First-principles data

DFT-LDA run on monoclinic AgGaOS (space group P2₁/c), (0 0 1) surface plane, slab thickness = 11.6 Å (remark: doubtful: it includes the strain energy of another functional's geometry) finished: surface energy = 0.61 J/m²
r2SCAN meta-GGA run on rhombohedral Hf₃ZrCN₂ (space group R3m), (112̄0) surface plane, slab thickness = 8.0 Å finished: surface energy = 2.61 J/m²
EAM (force field) run on MoCo2Al (space group P4/mmm), (110) surface, 9.5 Å film finished: surface energy = 1.74 J/m²
DFT (PBEsol) run on rhombohedral MgAg₃Ga₃ (space group R3̄m), (112̄0) surface plane, slab thickness = 8.3 Å finished: surface energy = 0.92 J/m²
r2SCAN+rVV10 run on monoclinic MnAlB (space group C2/m), (0 1 0) surface plane, slab thickness = 4.4 Å (remark: doubtful: it includes the strain energy of another functional's geometry) finished: surface energy = 2.30 J/m²
DFT-LDA run on monoclinic AgZn₄ (space group C2/m), (1 1 0) surface plane, slab thickness = 10.5 Å (remark: doubtful: it includes the strain energy of another functional's geometry) finished: surface energy = 1.50 J/m²
r2SCAN+SOC run on trigonal Ga₅AlN₃As₃ (space group P31m), (101̄0) surface plane, slab thickness = 5.3 Å (remark: doubtful: it includes the strain energy of another functional's geometry) finished: surface energy = 0.33 J/m²
r2SCAN meta-GGA run on PdGaAl (space group I4mm), (100) surface, 5.0 Å film finished: surface energy = 1.24 J/m²
PET-OMat-S (machine-learned potential) run on Ca2PtAu (space group Amm2), (010) surface, 5.8 Å film finished: surface energy = 0.80 J/m²
PET-OMat-S (machine-learned potential) run on tetragonal molybdenum(IV) oxide, (1 1 0) surface plane, slab thickness = 9.8 Å finished: surface energy = 1.16 J/m²
PET-OMAD-S (machine-learned potential) run on tetragonal IrPtGe₄ (space group I4₁/amd), (1 1 0) surface plane, slab thickness = 8.4 Å finished: surface energy = 1.04 J/m²
MACE-MPA-0 (machine-learned potential) run on tetragonal Zr₅Ru₄Cu (space group P4/mmm), (1 1 0) surface plane, slab thickness = 4.6 Å finished: surface energy = 1.65 J/m²
rigid-ion Morse (force field) run on monoclinic ordered Zr₀.₅Ti₀.₅O₂ (space group C2/m), (0 0 1) surface plane, slab thickness = 14.4 Å finished: surface energy = 2.49 J/m²
N12 run on triclinic LaPd₈In₂ (space group P1̄), (0 1 0) surface plane, slab thickness = 6.2 Å (remark: doubtful: it includes the strain energy of another functional's geometry) finished: surface energy = 1.34 J/m²
DFT-LDA run on CdHg4SSe4 (space group I-4m2), (100) surface, 6.4 Å film (remark: doubtful: it includes the strain energy of another functional's geometry) finished: surface energy = 0.36 J/m²
MACE-MPA-0 (machine-learned potential) run on tetragonal RuAl₂ (space group I4/mmm), (0 0 1) surface plane, slab thickness = 16.8 Å finished: surface energy = 1.58 J/m²
r2SCAN meta-GGA run on monoclinic Rh₂CuAl₈ (space group C2/m), (0 1 0) surface plane, slab thickness = 20.4 Å finished: surface energy = 1.13 J/m²
r2SCAN+rVV10 run on tetragonal Ta₂Cr (space group I4/mmm), (0 0 1) surface plane, slab thickness = 14.5 Å finished: surface energy = 2.96 J/m²
r2SCAN meta-GGA run on tetragonal Rb₂NiCl₅ (space group I4mm), (1 0 0) surface plane, slab thickness = 14.1 Å finished: surface energy = 0.15 J/m²
HISS run on rhombohedral VTi₃C₃N (space group R3m), (112̄0) surface plane, slab thickness = 4.5 Å (remark: doubtful: it includes the strain energy of another functional's geometry) finished: surface energy = 3.96 J/m²
r2SCAN meta-GGA run on MoCo3 (space group Pmmn), (100) surface, 4.0 Å film (remark: doubtful) finished: surface energy = 2.56 J/m²
HSE06 hybrid DFT run on trigonal SrCaZn₂Si₂ (space group P3̄m1), (112̄0) surface plane, slab thickness = 10.5 Å (remark: doubtful: it includes the strain energy of another functional's geometry) finished: surface energy = 1.08 J/m²
SCAN+rVV10 run on orthorhombic Mg₆Ga₅Al (space group Immm), (0 0 1) surface plane, slab thickness = 12.8 Å (remark: doubtful: it includes the strain energy of another functional's geometry) finished: surface energy = 0.86 J/m²
DFT (PBEsol) run on tetragonal BaAg₂GaGe (space group P4/nmm), (1 0 0) surface plane, slab thickness = 6.8 Å finished: surface energy = 0.85 J/m²
r2SCAN-L run on orthorhombic Ca₂IrPdZn (space group Imm2), (1 0 0) surface plane, slab thickness = 4.2 Å (remark: doubtful: it includes the strain energy of another functional's geometry) finished: surface energy = 1.03 J/m²
PET-MAD-S 1.6 (machine-learned potential) run on cubic Ti₃Zn₂O (space group P4₁32), (0 0 1) surface plane, slab thickness = 6.7 Å finished: surface energy = 2.20 J/m²
DFT (PBEsol) run on orthorhombic trimanganese silicide (space group Pmmn), (0 0 1) surface plane, slab thickness = 12.7 Å (remark: doubtful) finished: surface energy = 2.60 J/m²
HISS run on tetragonal AgHg₂AlS₄ (space group I4̄2m), (1 0 0) surface plane, slab thickness = 14.4 Å (remark: doubtful: it includes the strain energy of another functional's geometry) finished: surface energy = 0.40 J/m²
PET-OMat-S (machine-learned potential) run on rhombohedral HgZn₄STe₄ (space group R3m), (112̄0) surface plane, slab thickness = 8.5 Å finished: surface energy = 0.11 J/m²
DFT (PBEsol) run on tetragonal FeCo₅Ni₂ (space group I4/mmm), (1 0 0) surface plane, slab thickness = 3.5 Å finished: surface energy = 2.80 J/m²
r2SCAN+D3(BJ)-ATM run on rhombohedral YScAsTe (space group R3m), (112̄0) surface plane, slab thickness = 4.0 Å finished: surface energy = 1.09 J/m²
r2SCAN meta-GGA run on chalcopyrite CuGaSe2 (space group I-42d), (110) surface, 7.9 Å film finished: surface energy = 0.43 J/m²